First-principles data

- Mn2CoSn [F-43m]: DFT-PBEsol (remark: doubtful) lowest zone-center optical phonon frequency (negative if imaginary) 189.8 cm-1
- monoclinic K2TlInI4 [P2/m, monoclinic]: GAM ⟨ε∞⟩ 3.955, directionally averaged long-wavelength refractive index 1.989
- monoclinic Sc2InAlGa2N6 [Pm, monoclinic]: DFT-PBEsol Hill shear modulus 121.6 GPa, aggregate Young's modulus Y (VRH) 306.6 GPa, maximum phonon frequency at Γ (simulation cell) 663.3 cm-1, mixing enthalpy with respect to Pm Sc2InGa3N6 and Pm Sc2InAl3N6 7.79 meV per atom, Poisson's ratio (Voigt–Reuss–Hill average) 0.261, speed of sound (longitudinal, polycrystalline) 7.859 km/s
- monoclinic Ba2SnGeO6 [P21, monoclinic]: DFT (LDA) CBM effective mass 0.42 mₑ